{"compound": "As3 La1 Li6", "space_group": "R3m", "system": "temperature: 1200", "method": "PET-MAD, by classical dynamics", "mean linear thermal expansion coefficient from 300 to 1200 K by molecular dynamics with a universal interatomic potential [10⁻⁶/K]": 23.1}